Computed values

Mg2Au3Bi [P4/mmm], As substituting for Bi, 1 in 4 by MS1 -> density of states within about 0.4 eV of the Fermi level 0.365 states/eV per atom
tetragonal LaNiAs2 [P4/nmm] by BLYP -> density of states within about 0.2 eV of the Fermi level 0.764 states/eV per atom
Ti4TaAl5 [P4/mmm], (110) surface, 5.9 Å film by DFT-PBEsol -> surface energy 1.95 J/m2
trigonal CsNa2Bi [P-3m1] by DFT (r2SCAN) -> volume 39.4 Å³/atom
tetragonal SrZn3Ga [I4mm], Al_Ga center, 1 out of 5 by hybrid DFT (HSE06) -> density of states within about 0.4 eV of the Fermi level 0.388 states/eV per atom
monoclinic HfNi2Te3 [C2/m] by PET-OMat-S (machine-learned potential) -> formation energy -0.45 eV/atom
Ga3NP2 [R3], neutral O interstitial, 24-atom cell by hybrid DFT (HSE06) -> computed widest gap near the Fermi level 0.657 eV, computed gap between filled and empty levels 0.657 eV
orthorhombic MgCu2SiS2Se2 [Fmm2] by DFT-PBEsol -> lowest optical phonon at the zone centre (negative if imaginary) 59.56 cm⁻¹